Crystal  Symmetry  System  experiment  Method  Result
Tl13Sb5O2  P-1  -  -  r²SCAN+rVV10  density 9.54 g/cm³; energy above competing phases 12 meV/atom; cohesive energy 2.77 eV/atom; states at Fermi level 0.10 per eV per atom
GdBi5Ge6Te15  P31m, #157  (0001) surface plane  -  r²SCAN+rVV10  surface energy 0.15 J/m²
Mg2GaPN4  Pmn2_1, #31  -  -  r²SCAN+rVV10  density 3.90 g/cm³; energy above competing phases 35 meV/atom; cohesive energy 4.70 eV/atom
Nb3Os2Ir3  P4_2/n, #86  (001) surface plane  -  DFT-r2SCAN  surface energy 2.93 J/m²
Sr3SiO5 (tristrontium silicate)  I4/mcm, #140  -  -  DFT-r2SCAN  bulk modulus 95 GPa
LiIn5Se8  R-3m, #166  -  -  DFT-r2SCAN  binding energy of a hydrogen-like donor 3.6 meV; orbital radius of a hydrogen-like donor 118.0 Å; static permittivity that screens a point charge 16.8
wurtzite aluminum antimonide  P6_3mc, #186  -  AlSb (phase not stated): band gap 1.6 eV (indirect, conduction minimum near X)  DFT-HSE06  computed band gap 1.62 eV
ScPd5Sn  P4/mmm, #123  -  -  DFT-r2SCAN  shear modulus 56 GPa; Young's modulus 148 GPa